Calculated properties

Task: estimate the r2SCAN with HSE06 band edges result for Ca on Zr's site in HfZrO4 in P21 (an ordered alloy, with the pure elements as reservoirs) (remark: not checked against measurements).
Answer: E_form (EF at midgap) 3.03 eV and lowest-formation-energy charge state at midgap -2 e

Task: estimate the optB88-vdW//rev-vdW-DF2 result for Si3H8* → SiH3SiH2SiH2* + H* on Ru/Si-terminated CsCl-type RuSi(110) with 12.3 O/nm² preadsorbed (0.97 nm² cell) (remark: the same calculation in rev-vdW-DF2 missed its lab check on clean surfaces' barriers; the surface itself rearranges; an adsorbed state may be short-lived; the layer rearranges into a lower form than its reference; the layer has a lower arrangement that the search missed; counts from the reactant's rearranged layer; the search may have missed a lower arrangement of the layer; may include a further rebuilding of the surface).
Answer: reverse barrier referenced to the products adsorbed separately 0.50 eV

Q: What does r2SCAN meta-GGA give for an O atom (bonded to 3 In and 1 Zn; 3.53 Å from the defect) at an O vacancy holding one H (charge +1; as H on metal; the missing O was bonded to 1 Ga and 3 Zn; nearest metals Ga at 1.8 Å, Zn at 2.1 Å, Zn at 2.4 Å, Zn at 2.5 Å and In at 3.2 Å) in amorphous InGaZnO_x (In/Ga/Zn molar ratio 3/2/1) (remark: not checked against measurements; a learned potential made the glass; without the cell's charged background, about 0.2 eV higher per unit of positive charge; with the core hole its sign may differ)?
A: The ΔEB(O 1s, initial state) with respect to the pristine-film O average is -0.29 eV and the initial-state O 1s core-level shift (CLS) from the same atom's binding energy in the pristine structure is 0.04 eV.

Q: What does binary-encounter-Bethe (BEB) theory on Hartree-Fock orbitals with an ωB97M-V threshold give for gaseous Ti(NMe2)3(O2CH) (name: tris(dimethylamido)(formato)titanium) (remark: not checked against measurements)?
A: The electron-impact total ionization cross section (TICS) at 8 eV is 0.0392 Å², the electron-impact total ionization cross section (TICS) at 10 eV is 0.562 Å², the electron-impact total ionization cross section (TICS) at 12 eV is 1.44 Å², the electron-impact total ionization cross section (TICS) at 15 eV is 3.61 Å², the electron-impact total ionization cross section (TICS) at 20 eV is 9.55 Å² and the electron-impact total ionization cross section (TICS) at 30 eV is 19.3 Å².

Task: estimate the LDA on r2SCAN+rVV10 geometries result for a free-standing (111) film of 5 cation layers cut from cubic P-43m HfO2 (with 4 H2O taken up on each face per 44 Å² cell) (remark: the same calculation in r2SCAN+rVV10 missed its lab check; the film left that phase as it relaxed, and what it became depends on the search; the bare film was held to its symmetry).
Answer: E_ads per H2O on the clean slab (negative if exothermic) -1.593 eV

Task: estimate the LAK on r2SCAN geometries result for an O atom (bonded to 3 In and 1 Zn; 2.53 Å from the defect) at an O vacancy holding one H (charge +1; as H on metal; the missing O was bonded to 4 In; nearest metals In at 2.1 Å, In at 2.3 Å, In at 2.3 Å, In at 2.5 Å and In at 3.1 Å) in amorphous InGaZnO_x (In/Ga/Zn molar ratio 3/1/1) (remark: such values missed their lab check; a learned potential made the glass; the sign means little, as η is near 1).
Answer: ¹⁷O QCC (C_Q) 1.35 MHz

Task: estimate the DFT-LDA result for a bilayer of H-MoSTe (Te-Mo-S from the bottom) on H-MoSTe (S-Mo-Te from the bottom) in AbA BcB stacking (sites lettered from the bottom, anions in capitals) (remark: not checked against measurements).
Answer: valence-band maximum (VBM) vs. vacuum above the slab -6.129 eV and conduction-band minimum (CBM) measured from the upper-surface vacuum level -5.178 eV

Task: estimate the PBEsol ΔSCF on r2SCAN+rVV10 geometries result for a C atom (bonded to H, 2 C and Hf; one of 8 alike) of intact adsorbed Hf(MeCp)2Me(OMe) on amorphous Al2O3 with 7.2 OH per nm² (coverage 0.45 per nm²) (remark: its lab check passed, but had no case like this; one small patch, and a learned potential made the glass; the surface is metastable, as it has a lower form; a bond of the surface opens).
Answer: binding energy Eb of the carbon 1s level with respect to the vacuum level of the surface without adsorbates (calibrated to one measured line) 289.45 eV

Q: What does r2SCAN ΔSCF on r2SCAN+rVV10 geometries give for a C atom (bonded to 3 H and O) of intact adsorbed MeOH on unfunctionalized (0001) face of hexagonal La2O3 (coverage 0.83 per nm²) (remark: not checked against measurements; at best metastable, as a reacted form is lower; a little less sure, as it converged slowly)?
A: The BE(C 1s) − BE(1s of C bonded to 3 H and O in gaseous MeOH) is -1.36 eV and the final-state (screening) part of the C 1s shift (relative to C bonded to 3 H and O in gaseous MeOH) is -1.42 eV.

Task: estimate the r2SCAN on HSE06 geometries result for O on C's site next to Sc on Si's site in 4H-SiC in P63mc (4H polytype, charge 0, spin 1/2, on the hexagonal site of C and the quasi-cubic site of Si, about C1 symmetry, nucleus: C with 4 Si at 1.86 to 1.89 Å, 1.86 Å from the atom with the most spin, the lower in isotropic coupling's size of 2 such).
Answer: spin density integrated over the atom's Voronoi cell 0.056 electrons

Q: What does G0W0@ωB97X-D3(BJ)//ωB97X-D3(BJ) give for gaseous CoCp(OH2) (name: aqua(cyclopentadienyl)cobalt) (remark: not checked against measurements)?
A: The binding energy of occupied level 7, counted from the highest, with levels of like energy grouped is 9.4 eV, the binding energy of occupied level 8, counted from the highest, with levels of like energy grouped is 12.2 eV, the binding energy of occupied level 9, counted from the highest, with levels of like energy grouped is 12.6 eV, the binding energy of occupied level 10, counted from the highest, with levels of like energy grouped is 12.8 eV, the binding energy of occupied level 11, counted from the highest, with levels of like energy grouped is 12.9 eV and the binding energy of occupied level 12, counted from the highest, with levels of like energy grouped is 13.0 eV.

Q: What does ωB97M-V/SMD//B3LYP-D4 give for the aqueous cleavage of the Si-O bond of SiF-O at a corner of the cube Si8O12, whose other corners bear H (a cluster model of SiO2) by F⁻ (3 further explicit waters, etchant at 1 mol/L, associative path) (remark: this method missed its lab check)?
A: The gas-phase ΔEel part of the activation Gibbs energy at 25 °C is -76.6 kJ/mol, the continuum solvation correction ΔΔG_solv to the free-energy barrier at 25 °C is 72.1 kJ/mol, the ΔZPE‡ at 25 °C is 9.6 kJ/mol, the thermal contribution to the activation enthalpy (excluding zero-point energy) at 25 °C is -2.5 kJ/mol and the entropic component of the activation free energy (−TΔS, 25 °C) is 63.4 kJ/mol.